1. ordered Ga$_{0.75}$Al$_{0.25}$P [P-43m, cubic], iron interstitial defect (Fe$_{i}$), alloy with an ordered atomic arrangement: HSE06 r$_{min}$(Fe–P), charge state q = +2 2.39 angstrom, r$_{min}$(Fe–P), charge state q = +1 2.38 angstrom, r$_{min}$(Fe–Ga), charge state q = 0 2.44 angstrom
2. InAlP2 [P-4m2], interstitial Fe: r2SCAN r$_{min}$(Fe–P), charge state q = +3 2.34 angstrom, r$_{min}$(Fe–P), charge state q = +2 2.36 angstrom, r$_{min}$(Fe–P), charge state q = +1 2.28 angstrom, r$_{min}$(Fe–P), charge state q = 0 2.32 angstrom